[HISS] CuZn3Ga (#63): electronic density of states near the Fermi level (within about 0.2 eV) = 0.163 states/eV per atom
[HISS] CaMgIn (1 0 0) surface (#129), 8.9 Å thick film: electronic density of states near the Fermi level (within about 0.2 eV) = 0.395 states/eV per atom